Calculated properties

PBEsol run on SrPt₂Cd₃ (P6/mmm) finished: formation energy = -0.44 eV per atom
HSE06+D3(BJ) run on Te₃SeO₈ (Ama2) finished: formation energy = -0.87 eV per atom